{"formula": "Mo2WNb3(010) slab", "sg": "Cm", "case": "4.8 Å thick film", "xc": "optB88-vdW", "density of states within about 0.2 eV of the Fermi level [states/eV per atom]": 1.022}
{"formula": "Mo3V(010) slab", "sg": "Immm", "case": "4.4 Å thick film", "xc": "r²SCAN", "density of states within about 0.2 eV of the Fermi level [states/eV per atom]": 1.279}
{"formula": "Rh2IrTi3(101) slab", "sg": "P4/mmm", "case": "8.4 Å thick film", "xc": "r²SCAN+D3(BJ)", "density of states within about 0.2 eV of the Fermi level [states/eV per atom]": 0.602}
{"formula": "TaZrSi", "sg": "P4/nmm", "xc": "vdW-DF3-opt2", "remark": "doubtful", "density of states within about 0.2 eV of the Fermi level [states/eV per atom]": 0.399}
{"formula": "PtSbSe(11-20) slab", "sg": "P3m1", "case": "3.9 Å thick film", "xc": "BEEF-vdW", "remark": "doubtful", "density of states within about 0.2 eV of the Fermi level [states/eV per atom]": 0.814}
{"formula": "CoFeTi2Sb2(11-20) slab", "sg": "R3m", "case": "4.1 Å thick film", "xc": "GGA-PBEsol", "density of states within about 0.2 eV of the Fermi level [states/eV per atom]": 0.601, "spin polarisation near the Fermi level [%]": -24.60, "largest spin moment on one atom [μB]": 0.751}
{"formula": "In2CoNiSb2", "sg": "R3m", "xc": "vdW-DF-C09", "density of states within about 0.2 eV of the Fermi level [states/eV per atom]": 0.388}
{"formula": "IrBa2O3(010) slab", "sg": "Immm", "case": "6.0 Å thick film", "xc": "r²SCAN", "density of states within about 0.2 eV of the Fermi level [states/eV per atom]": 0.535}